Calculated properties

compound & space group & case & theory & remark & result & measured \\
\hline
GaCuBr₄ & I-4 & point defect Te_Br, 1 out of 20 & HSE06 & doubtful: the result may have an error that comes from the set-up or the analysis & largest atomic spin magnetic moment 0.374 μ_B & - \\
Co₂SrGeP(100) slab & I4mm & 5.7-Å-thick slab & r2SCAN+rVV10 & - & electronic density of states near the Fermi level (within about 0.2 eV) 0.686 states/eV per atom & - \\
AlZn₂La₃(110) slab & P4/mmm & 13.0-Å-thick slab & HISS+SOC & - & calculated energy gap 0.0 eV & - \\
In2GaAlTe4 & I-42m & neutral Ga interstitial, 32-atom cell & HSE06 & - & calculated largest gap near EF 0.223 eV; calculated electronic gap between occupied and empty levels 0.000 eV & - \\
ZnBeSi₂As₄ & I-4 & point defect In_Zn, 1 out of 4 & PBEsol+D3(BJ) & - & calculated largest gap near EF 1.071 eV; calculated electronic gap between occupied and empty levels 0.000 eV & - \\
AlIn₆Sb₇ & R3 & neutral point defect Al_In (site 2 of 2), 42 atoms per supercell & HSE06 & - & calculated largest gap near EF 0.641 eV; calculated electronic gap between occupied and empty levels 0.641 eV & - \\
L10 FeNi & P4/mmm & - & r2SCAN & - & a-axis lattice constant 2.514 Å; c lattice constant 3.530 Å & a = 2.533, c = 3.582 Å (tetrataenite, X-ray diffraction) \\
CoPtO₂ & R-3m & point defect Au_Co, 1 out of 7 & PBEsol & - & substitutional energy 5.5 eV & - \\
BaMgAu2 & - & (11-20) film, about 14 Å thick (on the ordered crystal's own axes) & PBEsol & - & electronic density of states near the Fermi level (within about 0.2 eV) 0.531 states/eV per atom & - \\
RuMg₂H₆(111) slab & Fm-3m & 15.2-Å-thick slab & HSE06 & - & z_max − z_min of the slab's atomic positions 13.49 Å; minimum atomic pair distance r_min 1.668 Å & - \\
WBi₂O₆ & Aea2 & - & HSE06 & - & calculated largest gap near EF 3.551 eV; calculated electronic gap between occupied and empty levels 3.551 eV & - \\
CuAsO₂ & - & two-dimensional structure & LDA & - & calculated largest gap near EF 1.962 eV; calculated electronic gap between occupied and empty levels 1.962 eV & - \\
Al₃ZnMg₃Ge₂ & P31m & neutral point defect V_Al, 27 atoms per supercell & r2SCAN+SOC & - & electronic density of states near the Fermi level (within about 0.4 eV) 0.248 states/eV per atom & - \\
InNiBi & F-43m & - & HSE06 & - & electronic density of states near the Fermi level (within about 0.2 eV) 0.323 states/eV per atom; mean carrier speed at the Fermi energy 9.913 10⁵ m/s & - \\
AlScGe & I4/mmm & - & r2SCAN+rVV10 & - & electronic density of states near the Fermi level (within about 0.2 eV) 0.374 states/eV per atom & - \\
InPd & - & (001)-cut slab, slab thickness of about 10 Å & r2SCAN & - & electronic density of states near the Fermi level (within about 0.2 eV) 0.326 states/eV per atom & - \\